Calculated properties

According to DFT (LDA), PdNb5 in Cmmm (+2% biaxial strain in the (010) plane, other dimensions held) has a density of states within about 0.2 eV of the Fermi energy of 0.931 states/eV per atom.
According to rMS-RPBEl, AgPdNb4 in Cmmm has a density of states within about 0.2 eV of the Fermi energy of 0.556 states/eV per atom.
At the rVV10 level, Hf2TiSe4Te2 in P3m1 (+6.75% shear strain between [11-20] and [0001]) shows a density of states within about 0.2 eV of the Fermi energy of 0.277 states/eV per atom, an E(ε) − E(0) of 4.148 meV/atom and a shear stress τ of 0.723 GPa.
At the DFT (LDA) level, VTi3Si4 in Pmmm shows a density of states within about 0.2 eV of the Fermi energy of 0.627 states/eV per atom.
According to SG4, SnLa in Cmcm has a density of states within about 0.2 eV of the Fermi energy of 0.797 states/eV per atom and an average v_F of 3.350 10⁵ m/s.
At the MS2 level, Ir2Ti2La in I4/mmm shows a density of states within about 0.2 eV of the Fermi energy of 0.957 states/eV per atom.
According to DFT (PBEsol), Nb2CuSb3 in P-4m2 (+1.5% uniaxial strain along [001]) has a density of states within about 0.2 eV of the Fermi energy of 0.618 states/eV per atom, an E(ε) − E(0) of 2.572 meV/atom and a σ_uniaxial (tensile > 0) of 2.793 GPa.
At the N12 level, TiAu in P4/mmm shows a density of states within about 0.2 eV of the Fermi energy of 1.262 states/eV per atom, an average v_F of 4.073 10⁵ m/s, a Drude plasma energy ħω_p averaged over directions of 6.411 eV, a Drude plasma frequency for light polarized in the basal plane of 6.767 eV, a c-axis Drude plasma frequency of 5.632 eV and a direction-averaged resistivity scaling figure of merit (ρ_0λ) of 5.643 10⁻¹⁶ Ω m².
According to DFT (PBEsol), Nb2TaTi in Pmmm (on the lattice of TiTaW2) has a density of states within about 0.2 eV of the Fermi energy of 1.464 states/eV per atom, an average v_F of 4.416 10⁵ m/s, a Drude plasma energy ħω_p averaged over directions of 7.973 eV and a direction-averaged resistivity scaling figure of merit (ρ_0λ) of 4.299 10⁻¹⁶ Ω m².
At the HISS level, Si2Al3 in R-3m (on the lattice of Ga2Al3) shows a density of states within about 0.2 eV of the Fermi energy of 0.334 states/eV per atom.
According to rev-vdW-DF2, Hf2Si3C5 in I-4m2 has a density of states within about 0.2 eV of the Fermi energy of 0.084 states/eV per atom.
At the HSEsol level, Ir5Re in Cmmm (+3% biaxial strain in the (001) plane) shows a density of states within about 0.2 eV of the Fermi energy of 0.587 states/eV per atom, an E(ε) − E(0) of 55.03 meV/atom and a ⟨σ_∥⟩ (tension positive) of 19.84 GPa.
At the DFT (r2SCAN) level, PtPdPb4 in P4/mmm shows a density of states within about 0.2 eV of the Fermi energy of 0.495 states/eV per atom.
At the LAK level, B2 AlRu in Pm-3m (+1.5% shear strain between [001] and [110]) shows a density of states within about 0.2 eV of the Fermi energy of 0.788 states/eV per atom, an average v_F of 5.635 10⁵ m/s, an E(ε) − E(0) of 1.205 meV/atom and a shear stress τ of 1.898 GPa.
At the LAK level, AlIn3N3As in P3m1 shows a density of states within about 0.2 eV of the Fermi energy of 0.061 states/eV per atom.
At the HISS level, InScN in R-3m shows a density of states within about 0.2 eV of the Fermi energy of 0.267 states/eV per atom.